Computed values

[GGA-PBEsol] ordered Zr0.25Hf0.75O2 [Pmmm, No. 47], V_{O}⁰ (site 1 of 4), periodic cell with 24 atoms: average outward movement of the atoms coordinating the defect site = -0.008 Å, largest displacement of a host atom = 0.049 Å
[GGA-PBEsol] ordered Sc2Se1.5Te1.5 [P1, No. 1], V_{Se}⁰ (site 1 of 2), periodic cell with 30 atoms (remark: doubtful: the moment doesn't fit the electron count, so bands are partly filled on this k-mesh): net spin magnetisation per cell = 1.176 μB, highest spin magnetic moment among all atomic sites = 0.163 μB
[PBE+D3(BJ)] SnHfS2Se2 [Pm, No. 6], 2D sheet, number of layers: 1: cleavage energy = 0.4 J m-2
[PBE+D3(BJ)] indium monosulfide [P63/mmc, No. 194]: formation energy per atom = -0.6 eV/atom [experiment: InS (Pnnm): formation enthalpy = -138.1 kJ/mol, or -0.7157 eV/atom (298.15 K)]
[GGA-PBE] hexagonal molybdenum phosphide, (11-20) face, 9.6 Å thick film (remark: doubtful: it includes the strain energy of another functional's geometry): surface formation energy = 2.4 J m-2
[r2SCAN meta-GGA] silver [R-3m, No. 166], (10-11) face, 12.3 Å thick film: surface formation energy = 0.9 J m-2 [experiment: Ag (Fm-3m): mean surface energy = 1.14 J/m² (crystal-vapor)]
[GGA-PBEsol] CuZrSi2 [P4/nmm, No. 129], (100) face, 7.4 Å thick film: theoretical E_gap = 0.0 eV
[PET-OMat-S+D3(BJ) (machine-learned potential)] Ga3In3Se4Te2 [Cm, No. 8]: G_H = 15.10 GPa, aggregate Young's modulus Y (VRH) = 38.09 GPa, Voigt-Reuss-Hill Poisson ratio ν_VRH = 0.261
[PBEsol+D3(BJ)] BaAl4 [I4/mmm], (100) surface, 11.3 Å film (remark: doubtful): mean density of states in a window of roughly ±0.2 eV centred on E_F = 0.432 states/eV per atom
[WC] ordered Mg0.5Cd0.25Hg0.25Te [Pm, No. 6], Te_{Hg}⁰, 32 atoms per supercell, pure elements as reference (remark: doubtful: it includes the strain energy of another functional's geometry): energy of formation = 1.7 eV
[GGA-PBE] Ni2B [I4/mcm], (101) surface, 4.9 Å film (remark: doubtful): mean density of states in a window of roughly ±0.2 eV centred on E_F = 0.549 states/eV per atom
[GGA-PBE] beta-Ga2O3 [C2/m], (100) surface, 17.9 Å film: ionization potential (IP) = 7.0 eV
[GGA-PBE] Ga3As2Sb [Imm2], (010) surface, 12.5 Å film: average nearest-neighbor distance ⟨d_NN⟩ = 2.526 Å, separation of the film's two opposite outermost atomic planes = 10.97 Å, shortest interatomic distance = 2.496 Å
[GGA-PBEsol] PbWO4 [C2/c], neutral O interstitial, 24-atom cell, from the pure elements (remark: doubtful: it includes the strain energy of another functional's geometry): energy of formation = 1.6 eV
[WC] Ba2ScTaO6 [Amm2], P substituting for O (next to 2 Ta), 1 in 18 (remark: doubtful: it includes the strain energy of another functional's geometry): energy of substitution = 6.8 eV
[MACE-MPA-0 (machine-learned potential)] TiCoSi [Pnma], (001) surface, 3.4 Å film: surface formation energy = 2.5 J m-2
[DFT-LDA] molybdenum mononitride [P63/mmc, No. 194], V_{Mo}⁰ (site 2 of 2), 32-atom cell, Mo-rich growth conditions (remark: doubtful: it includes the strain energy of another functional's geometry): energy of formation = 0.6 eV
[MEAM (force field)] CoFe2 [Cmme, No. 67]: cell volume per atom = 12 Å³/atom
[TPSS] BAl2As2Sb [Imm2, No. 44], (100) face, 7.8 Å thick film (remark: doubtful: it includes the strain energy of another functional's geometry): surface formation energy = 0.7 J m-2
[GGA-PBEsol] rutile TiO2 [P42/mnm], (100) surface, 9.2 Å film: theoretical minimum direct band gap = 2.467 eV [experiment: bulk TiO2 (rutile, P42/mnm): smallest direct gap = 3.2 eV]
[GGA-PBEsol] Si2N2O [Cmc21], Sb substituting for Si, 1 in 12: theoretical widest gap in the density of states around E_F = 2.313 eV, theoretical HOMO-LUMO gap = 0.405 eV
[GGA-PBE] gold, (110) surface slab, thickness ≈ 13 Å, Pt substituted for the outermost Au: mean density of states in a window of roughly ±0.2 eV centred on E_F = 0.593 states/eV per atom
[r2SCAN meta-GGA] MoWTiC2 [R3m, No. 160], V_{C}⁰ (next to 3 Mo and 3 W), periodic cell with 35 atoms: average outward movement of the atoms coordinating the defect site = -0.056 Å, largest displacement of a host atom = 0.089 Å
[HSE06 hybrid DFT] rock-salt sodium bromide: theoretical E_gap = 5.4 eV [experiment: band gap = 7.5 eV (rock-salt, approximate)]